Simulation summary

Compound  Symmetry  Case  Functional  Remark  Result
SrIrSn  P4/nmm  -  GGA-PBEsol  without LO-TO splitting  top zone-centre optical mode 187 1/cm
SrPt3Ga2  P6/mmm  -  GGA-PBEsol  -  B_0 144 GPa
BaAgGaGe2  I-4m2  -  HSE06  -  N(E) within ~0.2 eV of E_F 0.245 states/eV per atom
Cd4SSe2Te  P-4m2  -  GGA-PBEsol  -  enthalpy of formation -0.52 eV/atom
wolframite-type scandium tantalate  -  -  G0W0+BSE  -  binding energy E_bind of the lowest momentum-direct exciton 0.697 eV; photon energy of the first optically allowed exciton resonance 5.957 eV; refractive index at λ = 589 nm from the Bethe–Salpeter equation 2.202
HfH2SeS  C2/m  -  HSE06+D3(BJ)  doubtful: the cell may not be fully relaxed  max. Γ phonon freq. (computed cell) 4275 1/cm
Nb2FeBa3O9  P-3m1  -  GGA-PBEsol  without LO-TO splitting  top zone-centre optical mode 735 1/cm
GaAuSe2  P42/m  -  r²SCAN  -  unit-cell parameter a 6.203 Å; lattice parameter c 6.402 Å; density 5.726 g/cm^3; average nearest-neighbor distance 2.432 Å; average distance from Au to its 2 nearest neighbors 2.426 Å
NiPt2Ta  I-4m2  -  PET-OMat-S (machine-learned potential)  -  second-order elastic constant C44 119.0 GPa; Poisson's ratio ν_H in the Hill approximation 0.336; speed of sound (longitudinal, polycrystalline) 4.557 km s⁻¹; shear sound speed (polycrystalline) 2.267 km s⁻¹; Debye temperature from elastic constants 308.3 K
ZnBr3  C2  -  WC  -  frequency of the lowest Γ-point optical mode (negative values denote imaginary frequencies) 30.05 1/cm
AlIn5N4As2  P3m1  -  HSE06  -  computed VBM–CBM gap 0.00 eV
lanthanum tantalate (LaTaO4)  Cmc21  -  GW (G0W0 from PBEsol)  -  computed VBM–CBM gap 5.07 eV
HfWS4  P-6m2  at the lattice parameters of WMoS4  HSE06+D3(BJ)  -  frequency of the lowest Γ-point optical mode (negative values denote imaginary frequencies) 31.32 1/cm
Ga2B2As2PSb  P2  -  r²SCAN  -  V/N 18.6 Å³/atom
Ca3Ag2Zn  Cmmm  -  HSE06  -  enthalpy of formation -0.23 eV/atom
Al5CoTa  P4/mmm  -  HISS  -  frequency of the lowest Γ-point optical mode (negative values denote imaginary frequencies) 148.1 1/cm
Cd3Pt2Sr  P6/mmm  -  GGA-PBEsol  -  second-order elastic constant C33 188.8 GPa; second-order elastic constant C44 42.38 GPa; intraband plasma frequency ω_p (isotropic average) 6.139 eV; unscreened plasma energy in the basal plane 5.133 eV; Drude plasma energy ħω_p along the c axis 7.771 eV; directionally averaged resistivity–mean free path product 12.02 10⁻¹⁶ Ω m²
In2P2S2Te5Se  P1  +1% [010] uniaxial strain, lateral dimensions fixed  GGA-PBEsol  -  computed VBM–CBM gap 0.56 eV
Zn2HgCdSe3Te  P1  -  HSE06  -  computed VBM–CBM gap 1.26 eV
Sn3Ge4C  P3m1  at 6 GPa  r²SCAN  -  computed VBM–CBM gap 0.00 eV
HgNa2SiSe4  I-42m  -  PET-OMat-S (machine-learned potential)  -  frequency of the lowest Γ-point optical mode (negative values denote imaginary frequencies) 31.22 1/cm
GeSi2  Imma  -  GGA-PBEsol  -  frequency of the lowest Γ-point optical mode (negative values denote imaginary frequencies) 97.25 1/cm; average lattice thermal conductivity at 300 K 46.55 W/mK; average lattice thermal conductivity of the isotopically pure crystal at 300 K 51.55 W/mK
AgAu2Mo  P4/mmm  -  GGA-PBEsol  -  B_0 183 GPa
AuNi4Yb  F-43m  -  GGA-PBEsol  -  density 12.56 g/cm^3; average nearest-neighbor distance 2.550 Å